Simulation summary

At the rev-vdW-DF2//r²SCAN+rVV10 level, the removal of one surface atom as SiF3(g) on Si(110) terminated with 1 ML H (one per top Si atom) and loaded with 3.2 HF/nm² (1.25 nm² cell) (remark: not checked against measurements; a rebuilt layer, which a real surface needn't reach; an upper bound) shows a lowest-energy removal cost among the sites examined, any ligands taken off the surface of 2.95 eV.